We ran PBEsol on tetragonal Ag3ScSr2 in No. 123 and found that its atomic volume is 24.8 Å3/atom. We ran r2SCAN on Ta3S in Pm-3n and found that its atomic volume is 16.4 Å3/atom. When tetragonal In5GaCa in No. 123 is calculated with r2SCAN, the atomic volume is 25.7 Å3/atom. We ran LDA on orthorhombic Ti2CN in No. 58 and found that its atomic volume is 9.4 Å3/atom.